Calculated properties

With r²SCAN, we obtain for tetragonal Al₆Sn₄TiHf (I-42m) (on the lattice of HfTiGa4Al6) a density of electronic states g(E) within roughly 0.4 eV on either side of the Fermi level of 0.358 states/eV per atom.
Calculations on monoclinic In₂Ag₂Au₇ (C2/m) with WC yield a density of electronic states g(E) within roughly 0.4 eV on either side of the Fermi level of 0.301 states/eV per atom.